DFT results

Calculations on a (112̄0)-oriented surface of rhombohedral yttrium orthoaluminate in R3̄c, no. 167 (d_slab = 8.0 Å) with GGA-PBEsol (remark: doubtful: it includes the strain energy of another functional's geometry) yield a surface energy σ of 1.52 J m-2.

Calculations on the (001) surface of TiMo2 in Fmmm (6.6 Å film) with DFT-LDA (remark: doubtful: it includes the strain energy of another functional's geometry) yield a surface energy σ of 3.23 J m-2.